Computed values

When neutral antisite As on the Ga sublattice (next to 3 As and 1 P) in trigonal Ga2AlP2As in No. 156 (pure-element reservoirs, 24-atom supercell) is calculated with PBEsol+D3 (remark: doubtful: it includes the strain energy of another functional's geometry), the defect formation enthalpy ΔHf is 1.9 eV.
We ran vdW-DF-cx on neutral antisite Te on the W sublattice (next to 6 Te) in monoclinic W2Mo2S3Te5 in No. 6 (pure-element reservoirs, 24-atom supercell) (remark: doubtful: it includes the strain energy of another functional's geometry) and found that its defect formation enthalpy ΔHf is 2.8 eV.
We ran DFT (LDA) on a neutral interstitial O atom in rhombohedral ordered Ga0.25Al0.75N in No. 166 (pure-element reservoirs, 32-atom supercell) and found that its defect formation enthalpy ΔHf is 1.4 eV.
We ran PET-OMat-S (machine-learned potential) on a neutral P-on-Cu antisite in MgCuP in Pnma (24-atom cell, from the pure elements) and found that its defect formation enthalpy ΔHf is 2.4 eV.
We ran PET-OMat-S (machine-learned potential) on a neutral Fe vacancy in tetragonal Fe2B in I4/mcm (24-atom cell, B-rich) and found that its defect formation enthalpy ΔHf is 1.6 eV.
We ran DFT-PBEsol on a neutral interstitial H atom in AlB2-type yttrium diboride (24-atom simulation cell, Y-rich chemical potentials) and found that its defect formation enthalpy ΔHf is -0.1 eV.
We ran DFT-PBEsol on a neutral missing Ga atom (site 3 of 4) in monoclinic InGa4P3As2 in No. 8 (pure-element reservoirs, 30-atom supercell) (remark: doubtful: it includes the strain energy of another functional's geometry) and found that its defect formation enthalpy ΔHf is 3.2 eV.
When a neutral missing Al atom in cubic aluminium arsenide (32-atom simulation cell, As-rich chemical potentials) is calculated with SevenNet-0 (machine-learned potential), the defect formation enthalpy ΔHf is 1.3 eV.
We ran DFT-PBE on a neutral missing Ta atom (site 1 of 2) in monoclinic ordered Ta0.5Nb0.5P in No. 8 (pure-element reservoirs, 24-atom supercell) and found that its defect formation enthalpy ΔHf is 4.5 eV.
When a neutral missing Ga atom in monoclinic ordered Al0.5Ga0.5N in No. 8 (32-atom supercell at -1% equibiaxial strain parallel to (11-20), pure elements as reservoirs) is calculated with r2SCAN+D4 (remark: doubtful: it includes the strain energy of another functional's geometry), the defect formation enthalpy ΔHf is 7.7 eV.
When a neutral interstitial H atom in tetragonal tungsten hemiboride (W2B) in No. 140 (24-atom simulation cell, W-rich chemical potentials) is calculated with DFT (r2SCAN), the defect formation enthalpy ΔHf is 0.8 eV.
We ran AM05 on a neutral Te vacancy (next to 1 Mo and 2 Re) in MoReS2Te2 in Imm2 (24-atom cell, from the pure elements) (remark: doubtful: it includes the strain energy of another functional's geometry) and found that its defect formation enthalpy ΔHf is 2.4 eV.
When a neutral interstitial Li atom in triclinic SnGeSi10 in No. 1 (pure-element reservoirs, 24-atom supercell) is calculated with DFT-PBE, the defect formation enthalpy ΔHf is 0.2 eV.
We ran revPBE on a neutral missing Sr atom in rhombohedral SrZrN2 in No. 166 (pure-element reservoirs, 28-atom supercell) (remark: doubtful: it includes the strain energy of another functional's geometry) and found that its defect formation enthalpy ΔHf is 3.7 eV.
We ran DFT (LDA) on a neutral Si vacancy (site 2 of 5) in GeSi5 in Cmc21 (36-atom cell, Ge-rich) (remark: doubtful: it includes the strain energy of another functional's geometry) and found that its defect formation enthalpy ΔHf is 3.9 eV.
When a neutral missing O atom (site 2 of 2) in rhombohedral ZnFe2HfO6 in No. 146 (pure-element reservoirs, 40-atom supercell) is calculated with DFT-PBE, the defect formation enthalpy ΔHf is 4.0 eV.
When a neutral O interstitial in SiO2 in P-1 (36-atom cell, O-rich) is calculated with LAK (remark: doubtful: it includes the strain energy of another functional's geometry), the defect formation enthalpy ΔHf is 2.1 eV.
We ran DFT (r2SCAN) on neutral interstitial Ga in orthorhombic ordered Ga0.25Al0.75As in No. 38 (pure-element reservoirs, 64-atom supercell) (remark: doubtful) and found that its defect formation enthalpy ΔHf is 3.2 eV.
We ran PET-OMat-S (machine-learned potential) on neutral antisite Cu on the W sublattice in rhombohedral TaWCo3Cu in No. 160 (pure-element reservoirs, 24-atom supercell) and found that its defect formation enthalpy ΔHf is 0.0 eV.
We ran DFT-PBE on a neutral missing Al atom in cubic aluminium antimonide (32-atom simulation cell, Sb-rich chemical potentials) and found that its defect formation enthalpy ΔHf is 2.4 eV.
We ran DFT (r2SCAN) on neutral interstitial Mo in triclinic MoReS2Se2 in No. 1 (pure-element reservoirs, 24-atom supercell) (remark: doubtful: it includes the strain energy of another functional's geometry) and found that its defect formation enthalpy ΔHf is 2.3 eV.
When neutral interstitial Zn in trigonal ordered Cd0.5Zn0.5S in No. 156 (pure-element reservoirs, 36-atom supercell) is calculated with DFT (LDA) (remark: doubtful: it includes the strain energy of another functional's geometry), the defect formation enthalpy ΔHf is 2.0 eV.
We ran MACE-MPA-0 (machine-learned potential) on a neutral Al vacancy in AgAl in P-6m2 (under +0.8% of biaxial strain in the (0001) plane, 36-atom cell, Ag-rich) and found that its defect formation enthalpy ΔHf is 0.3 eV.
When a neutral Se vacancy (site 3 of 3) in Mg6S2Se3Te in P3m1 (48-atom cell, from the pure elements) is calculated with LAK (remark: doubtful: it includes the strain energy of another functional's geometry), the defect formation enthalpy ΔHf is 4.6 eV.
When neutral interstitial Ge in triclinic ordered Si0.5Ge0.5 in No. 1 (48-atom simulation cell, Ge-rich chemical potentials) is calculated with DFT (r2SCAN) (remark: doubtful), the defect formation enthalpy ΔHf is 4.4 eV.
We ran PBE+D3(BJ) on neutral interstitial Bi in β-bismuth(I) iodide (24-atom simulation cell, Bi-rich chemical potentials) (remark: doubtful) and found that its defect formation enthalpy ΔHf is 1.3 eV.
When a neutral missing Te atom (site 3 of 4) in trigonal Zn3STe2 in No. 156 (pure-element reservoirs, 36-atom supercell) is calculated with DFT-PBEsol, the defect formation enthalpy ΔHf is 2.8 eV.
We ran DFT-PBEsol on a neutral missing In atom in rhombohedral Sc2InAl2N5 in No. 160 (pure-element reservoirs, 40-atom supercell) and found that its defect formation enthalpy ΔHf is 4.2 eV.
We ran PET-OMat-S (machine-learned potential) on a neutral missing Cd atom in orthorhombic MgCdZn2S4 in No. 38 (pure-element reservoirs, 32-atom supercell) and found that its defect formation enthalpy ΔHf is 3.8 eV.
When neutral antisite Sn on the Ge sublattice (next to 3 Si and 1 Sn) in tetragonal ordered Sn0.0625Si0.4375Ge0.5 in No. 119 (pure-element reservoirs, 32-atom supercell) is calculated with DFT (LDA), the defect formation enthalpy ΔHf is 0.6 eV.
When a neutral interstitial O atom in hexagonal hafnium(III) nitride (HfN) in No. 194 (36-atom simulation cell, Hf-rich chemical potentials) is calculated with SevenNet-0 (machine-learned potential), the defect formation enthalpy ΔHf is -1.3 eV.
When a neutral missing Bi atom (site 1 of 2) in a sheet of Bi2InSbTe6 (pure-element reservoirs, 20-atom supercell) is calculated with DFT-PBE, the defect formation enthalpy ΔHf is 1.9 eV.